Calculated properties

With r2SCAN, we obtain for Ti substituting for Co at the Σ11 (113)[1-10] symmetric tilt grain boundary in fluorite CoSi2 (1.07 solute atoms/nm²) (remark: not checked against measurements) a lowest segregation energy relative to the same kind of site in bulk CoSi2 (negative if bound) of -2.50 eV.